Computed values

Task: estimate the r2SCAN+rVV10 result for the reaction BuSH → SBu* + H* (by S-H scission, opening one of the surface's Si-O bonds; BuSH = butanethiol) on SiOCH, modeled as methylated amorphous SiO2 with 2.8 Si-CH3 and 1.4 OH per nm² (1.45 nm² cell) (remark: one patch of a glass that a learned potential made; the slab may have a lower form).
Answer: transition-state Bader charge of the reacting Si atom 3.26 e, transition-state Bader charge of the reacting O atom -1.56 e, transition-state Bader charge of the reacting S atom -0.54 e and transition-state Bader charge of the reacting H atom 0.45 e

Q: What does r2SCAN+rVV10 give for the reaction phenol → OPh* + H* (by O-H scission, opening one of the surface's Si-N bonds) on NH2/NH-terminated amorphous Si3N4 (4.3 NH2/nm², 4.3 NH/nm²) (1.16 nm² cell) (remark: one patch of a glass that a learned potential made; the slab has a lower form)?
A: The transition-state Bader charge of the reacting Si atom is 3.16 e, the transition-state Bader charge of the reacting N atom is -1.67 e, the transition-state Bader charge of the reacting O atom is -1.29 e and the transition-state Bader charge of the reacting H atom is 0.43 e.